{"formula": "o-ZrO2 (Pca2₁, polar)", "case": "(101) film, +2% epitaxial strain", "xc": "r2SCAN+rVV10", "effective coordination number of Zr": 6.7, "d_mean(Zr), bond length [Å]": 2.156, "effective coordination number of O": 3.4, "d_mean(O), bond length [Å]": 2.156}